Ca2GaRhO5 (space group Cmc21) / r2SCAN shifted to the HSE06 gap / static refractive index n(0): 2.11 / electronic contribution to the dielectric constant: 4.45 / real part of the complex refractive index at 589 nm: 2.18 / Δn (long-wavelength limit): 0.156 / birefringence (λ = 589 nm): 0.189 / V-number: 20
InPS4 (space group No. 112) / r2SCAN+rVV10 shifted to the HSE06 gap / static refractive index n(0): 2.20 / electronic contribution to the dielectric constant: 4.83 / real part of the complex refractive index at 589 nm: 2.28 / Δn (long-wavelength limit): 0.122 / birefringence (λ = 589 nm): 0.136 / V-number: 19; vs lab value: InPS4 (I-4): refractive index 2.3495 (at 643.8 nm, in the basal plane)
K2Cd3Br8 (space group No. 12) / r2SCAN+rVV10 shifted to the HSE06 gap / static refractive index n(0): 1.81 / electronic contribution to the dielectric constant: 3.29 / real part of the complex refractive index at 589 nm: 1.86 / Δn (long-wavelength limit): 0.016 / birefringence (λ = 589 nm): 0.019 / V-number: 27
C16H18O3 (space group P21) / r2SCAN+rVV10 shifted to the HSE06 gap / static refractive index n(0): 1.83 / electronic contribution to the dielectric constant: 3.33 / real part of the complex refractive index at 589 nm: 1.91 / Δn (long-wavelength limit): 0.334 / birefringence (λ = 589 nm): 0.450 / V-number: 12
GdAmV2O8 (space group No. 119) / r2SCAN shifted to the HSE06 gap / static refractive index n(0): 2.02 / electronic contribution to the dielectric constant: 4.09 / real part of the complex refractive index at 589 nm: 2.07 / Δn (long-wavelength limit): 0.150 / birefringence (λ = 589 nm): 0.164 / V-number: 26
Sr4P2Te (space group Fd-3m) / r2SCAN+rVV10 shifted to the HSE06 gap / static refractive index n(0): 2.24 / electronic contribution to the dielectric constant: 5.02 / real part of the complex refractive index at 589 nm: 2.47 / optical absorption edge at 1 μm⁻¹ (direct transitions only): 2.81 eV / calculated energy difference ΔE (absorption onset minus band gap): 0.72 eV / optical absorption edge at 10 μm⁻¹ (direct transitions only): 2.99 eV
BiMgF5 (space group No. 15) / r2SCAN shifted to the HSE06 gap + SOC / static refractive index n(0): 1.60 / electronic contribution to the dielectric constant: 2.56 / real part of the complex refractive index at 589 nm: 1.62 / Δn (long-wavelength limit): 0.008 / birefringence (λ = 589 nm): 0.009 / V-number: 37
HgNiCl5 (space group No. 15) / r2SCAN+U+rVV10 shifted to the HSE06 gap / static refractive index n(0): 2.37 / electronic contribution to the dielectric constant: 5.64 / real part of the complex refractive index at 589 nm: 2.27 / Δn (long-wavelength limit): 0.336 / birefringence (λ = 589 nm): 0.565 / optical absorption edge at 1 μm⁻¹ (direct transitions only): 1.37 eV
KSn(C2O4)F (space group No. 14) / r2SCAN+rVV10 shifted to the HSE06 gap / static refractive index n(0): 1.76 / electronic contribution to the dielectric constant: 3.11 / real part of the complex refractive index at 589 nm: 1.81 / Δn (long-wavelength limit): 0.326 / birefringence (λ = 589 nm): 0.374 / V-number: 23
K2SnO3 (space group No. 62) / r2SCAN shifted to the HSE06 gap / static refractive index n(0): 1.71 / electronic contribution to the dielectric constant: 2.94 / real part of the complex refractive index at 589 nm: 1.75 / Δn (long-wavelength limit): 0.034 / birefringence (λ = 589 nm): 0.039 / V-number: 31
AsSe2 (space group No. 5) / r2SCAN+rVV10 shifted to the HSE06 gap / static refractive index n(0): 3.18 / electronic contribution to the dielectric constant: 10.1 / real part of the complex refractive index at 589 nm: 3.89 / Δn (long-wavelength limit): 0.566 / birefringence (λ = 589 nm): 0.979 / optical absorption edge at 1 μm⁻¹ (direct transitions only): 1.90 eV
Cs4PtS (space group No. 123) / r2SCAN shifted to the HSE06 gap / static refractive index n(0): 2.08 / electronic contribution to the dielectric constant: 4.33 / real part of the complex refractive index at 589 nm: 2.28 / Δn (long-wavelength limit): 0.005 / birefringence (λ = 589 nm): 0.039 / optical absorption edge at 1 μm⁻¹ (direct transitions only): 2.32 eV
Zn4P6N12S (space group No. 217) / r2SCAN shifted to the HSE06 gap / static refractive index n(0): 2.00 / electronic contribution to the dielectric constant: 4.00 / real part of the complex refractive index at 589 nm: 2.03 / V-number: 45 / optical absorption edge at 1 μm⁻¹ (direct transitions only): 6.13 eV / calculated energy difference ΔE (absorption onset minus band gap): 0.30 eV
C30H38N6O4 (space group No. 2) / r2SCAN+rVV10 shifted to the HSE06 gap / static refractive index n(0): 1.71 / electronic contribution to the dielectric constant: 2.93 / real part of the complex refractive index at 589 nm: 1.75 / Δn (long-wavelength limit): 0.121 / birefringence (λ = 589 nm): 0.122 / V-number: 25
CaTi3O7 (space group No. 62) / r2SCAN shifted to the HSE06 gap / static refractive index n(0): 1.94 / electronic contribution to the dielectric constant: 3.76 / real part of the complex refractive index at 589 nm: 1.98 / Δn (long-wavelength limit): 0.203 / birefringence (λ = 589 nm): 0.212 / V-number: 35
(NO2)IrF6 (space group No. 65) / r2SCAN+rVV10 shifted to the HSE06 gap / static refractive index n(0): 1.74 / electronic contribution to the dielectric constant: 3.02 / real part of the complex refractive index at 589 nm: 1.88 / Δn (long-wavelength limit): 0.292 / birefringence (λ = 589 nm): 0.305 / optical absorption edge at 1 μm⁻¹ (direct transitions only): 2.09 eV
ZnMn2Cl6 (space group No. 15) / r2SCAN+U+rVV10 shifted to the HSE06 gap / static refractive index n(0): 1.82 / electronic contribution to the dielectric constant: 3.33 / real part of the complex refractive index at 589 nm: 1.86 / Δn (long-wavelength limit): 0.016 / birefringence (λ = 589 nm): 0.017 / V-number: 38
C8H16N4S2 (space group No. 15) / r2SCAN+rVV10 shifted to the HSE06 gap / static refractive index n(0): 1.76 / electronic contribution to the dielectric constant: 3.11 / real part of the complex refractive index at 589 nm: 1.82 / Δn (long-wavelength limit): 0.254 / birefringence (λ = 589 nm): 0.318 / optical absorption edge at 1 μm⁻¹ (direct transitions only): 2.70 eV
Li7N2Cl (space group R-3m) / r2SCAN shifted to the HSE06 gap / static refractive index n(0): 2.01 / electronic contribution to the dielectric constant: 4.02 / real part of the complex refractive index at 589 nm: 2.15 / Δn (long-wavelength limit): 0.050 / birefringence (λ = 589 nm): 0.018 / optical absorption edge at 1 μm⁻¹ (direct transitions only): 2.71 eV
Na3MoO4F (space group Pnma) / r2SCAN shifted to the HSE06 gap / static refractive index n(0): 1.68 / electronic contribution to the dielectric constant: 2.84 / real part of the complex refractive index at 589 nm: 1.71 / Δn (long-wavelength limit): 0.003 / birefringence (λ = 589 nm): 0.004 / V-number: 34
C9H10NO12Pr (space group P-1) / r2SCAN+rVV10 shifted to the HSE06 gap / static refractive index n(0): 1.73 / electronic contribution to the dielectric constant: 2.99 / real part of the complex refractive index at 589 nm: 1.76 / Δn (long-wavelength limit): 0.212 / birefringence (λ = 589 nm): 0.239 / V-number: 29
NaOs2Br8 (space group No. 2) / r2SCAN+rVV10 shifted to the HSE06 gap / static refractive index n(0): 2.77 / electronic contribution to the dielectric constant: 7.66 / real part of the complex refractive index at 589 nm: 2.55 / Δn (long-wavelength limit): 0.305 / birefringence (λ = 589 nm): 0.433 / optical absorption edge at 1 μm⁻¹ (direct transitions only): 0.95 eV
Na2BeH4 (space group No. 62) / r2SCAN shifted to the HSE06 gap / static refractive index n(0): 1.66 / electronic contribution to the dielectric constant: 2.77 / real part of the complex refractive index at 589 nm: 1.70 / Δn (long-wavelength limit): 0.012 / birefringence (λ = 589 nm): 0.013 / V-number: 29
KGaCl4 (space group Pnma) / r2SCAN+rVV10 shifted to the HSE06 gap / static refractive index n(0): 1.64 / electronic contribution to the dielectric constant: 2.70 / real part of the complex refractive index at 589 nm: 1.66 / Δn (long-wavelength limit): 0.010 / birefringence (λ = 589 nm): 0.010 / V-number: 46